First-principles data

Compound  Symmetry  Theory  Sommerfeld coefficient γ in r2SCAN [mJ/(mol K²)]
La$_{2}$SnSe  #123  r2SCAN with the coupling to phonons  2.05
Zr$_{2}$O  #58  r2SCAN with the coupling to phonons  3.57
NaZn$_{9}$Ga$_{2}$  #141  r2SCAN with the coupling to phonons  9.37
Cr2BeSiB2  Amm2  r2SCAN with the coupling to phonons  4.65
Ti$_{2}$MoC$_{2}$  #12  r2SCAN with the coupling to phonons  9.21
Ti$_{3}$B$_{2}$N$_{2}$  #166  r2SCAN with the coupling to phonons  5.12
HfZr$_{5}$N$_{5}$  #12  r2SCAN with the coupling to phonons  17.90
Zr$_{2}$CO  #15  r2SCAN with the coupling to phonons  4.12